DFT results

Crystal	Space group	Theory	Result
Hf2TiGe2	P4/mbm, tetragonal	PBEsol+DMFT	calculated band gap 0.00 eV
Mn2STe	Pmc2_1, orthorhombic	AM05	net magnetic moment 2.43 μB per atom
TlPtF3	Pm-3m	sX-LDA	calculated band gap 0.00 eV
HfCu5Au4	C2/m, monoclinic	PBEsol	calculated band gap 0.00 eV